{"compound": "V2Mo2C3", "space_group": "C2/m", "system": "isolated Ir solute atom", "method": "r2SCAN", "solution energy of Ir on the Mo site [eV]": 1.55, "enthalpy of solution of Ir substituting for Mo at the solubility limit [eV]": 2.15, "change in supercell volume on replacing one molybdenum atom with iridium [Å³]": -0.5}